filled skutterudite CaOs4Sb12 was studied in r2SCAN, where its calculated bandgap equals 0.00 eV.

aluminum sulfide (space group Cc) (spin polarisation off) was studied in HSEsol, where its calculated bandgap equals 3.43 eV. In experiments on Al2S3 (P61), the band gap is 4.1 eV.

RbNa2AsO4 (space group I-42m) was studied in HSE06, where its calculated bandgap equals 5.46 eV.

ordered Hg0.8Zn0.2Te (space group R3m) was studied in HSE06 (remark: without spin-orbit coupling), where its calculated bandgap equals 0.23 eV.

AgCuHgGeTe4 (space group I-4) was studied in HSE06, where its calculated bandgap equals 0.49 eV.

ordered Mg0.5Cd0.5SiP2 (space group I-4) was studied in r2SCAN, where its calculated bandgap equals 1.72 eV.

Sr2NiSi (space group R3m) was studied in r2SCAN, where its calculated bandgap equals 0.00 eV.

Within r2SCANh, CaLaMgSbO6 (space group P21) is found to have a calculated bandgap of 5.55 eV.

Ba3IrO6 (space group C2/m) was studied in HSE06, where its calculated bandgap equals 1.95 eV.

La5S7 (space group C2/m) was studied in r2SCAN, where its calculated bandgap equals 0.00 eV.

barium hexagallate (space group P63mc) was studied in HSE06, where its calculated bandgap equals 4.09 eV.

CaPt3O6 (space group Cmmm) was studied in HSE06, where its calculated bandgap equals 1.11 eV.

Within HSE06+D3, NaSnI3 (space group Cmc21) is found to have a calculated bandgap of 2.52 eV.

InGeTe (space group R-3m) was studied in HSE06, where its calculated bandgap equals 0.00 eV.

Within HSE06, Al3BN4 (space group Cm) is found to have a calculated bandgap of 5.32 eV.

Within HSE06, ZrVF6 (space group Fm-3m) is found to have a calculated bandgap of 3.19 eV.

Ge2Te3 (space group C2) was studied in HSE06, where its calculated bandgap equals 1.40 eV.

Within r2SCANh, Ca3Al2Ge3O12 (space group Ia-3d) is found to have a calculated bandgap of 5.53 eV. As measured, Ca3Al2Ge3O12 (Ia-3d) has an optical gap of 6.0 eV (garnet, approximate, absorption edge near 210 nm, diffuse reflectance).

Within HSE06, SrCa2UN4 (space group Fmm2) is found to have a calculated bandgap of 2.61 eV.

Within r2SCAN, Ag2InGaO4 (space group R-3m) is found to have a calculated bandgap of 0.82 eV.

Within r2SCAN, La2Cu2Al (space group Immm) is found to have a calculated bandgap of 0.00 eV.

Within G0W0 with spin-orbit coupling, cubic indium oxide is found to have a calculated bandgap of 2.85 eV. When it is measured, the band gap is 2.62 eV (single crystal, indirect forbidden transition, optical absorption).

Within DD-r2SCANH with spin-orbit coupling, lead-tin yellow type I (Pb2SnO4) (space group P42/mbc) is found to have a calculated bandgap of 3.84 eV.

Within HSE06, NiHfCl6 (space group P-31c) is found to have a calculated bandgap of 4.59 eV.